crystal & space group & theory & volume per atom [Å^3/atom] \\
\hline
CaPbSn2O6 & P4/mmm, No. 123 & MACE-MPA-0 (machine-learned potential) & 14 \\